| formula | symmetry | functional | volume [Å³/atom] |
|---|---|---|---|
| ReLi5N4 | Pmmn | DFT-PBEsol | 11 |
| FePt3Ni4 | Immm | DFT-r2SCAN | 13 |